Q: What does PBEsol + Boltzmann transport with a constant relaxation time give for rock-salt LaTe (Fm-3m) (r2SCAN structure) (remark: the same calculation in r2SCAN missed its lab check on Hall coefficients for a constant mean free path; without dispersion, so weakly bound layers or chains may lie too far apart)?
A: The ordinary Hall effect (OHE) coefficient at 295 K (weak field, negative for electrons) is -3.67 ×10⁻¹⁰ m³/C.

Q: What does r2SCAN + Boltzmann transport with a constant mean free path give for LiPt3B (P-62m) (r2SCAN structure) (remark: this method missed its lab check; the bands' parts of the mean Hall coefficient nearly cancel, so unequal scattering could change even its sign; so anisotropic that a polycrystal's value can lie far from the mean)?
A: The 295 K ordinary Hall coeff. (low field, B along a, − for electrons, + for holes) is 0.784 ×10⁻¹⁰ m³/C, the low-field ordinary RH (295 K, H ∥ c) is -2.55 ×10⁻¹⁰ m³/C and the orientationally averaged weak-field ordinary Hall coefficient at 295 K is -0.328 ×10⁻¹⁰ m³/C.